Task: estimate the r2SCAN+rVV10 result for B1 MgO in which 1 Mg atoms are replaced by B and 1 more by Li, in 16 formula units (most stable configuration found, fully relaxed, monoclinic Cm, pseudocubic a ≤ b ≤ c) (remark: not checked against measurements; includes local shifts around the defects).
Answer: mean polar displacement of Mg along a 0.020 Å, mean polar displacement of Mg along b 0.020 Å, mean polar displacement of Mg along c 0.040 Å and ionic polarization from formal charges 24.7 μC/cm²